{"formula": "dilute solid solution of thallium in iridium held at 745 °C and −0.3 GPa", "xc": "Our DFT code (LDA)", "remark": "positive pressure is hydrostatic tension", "binding energy between a solute atom and a vacancy [eV]": 0.496, "relaxation volume V_rel of the solute atom [Å3]": 5.88, "hopping attempt frequency [THz]": 2.12, "log10 of the impurity diffusion coefficient in cm² s⁻¹": -21.05}
{"formula": "Sb in Ag at 520 °C and −1.5 GPa", "xc": "VASP (PBE)", "remark": "positive pressure is hydrostatic tension", "binding energy between a solute atom and a vacancy [eV]": 0.289, "exchange activation energy [eV]": 0.476, "relaxation volume V_rel of the solute atom [Å3]": 7.69, "log10 of the impurity diffusion coefficient in cm² s⁻¹": -10.65}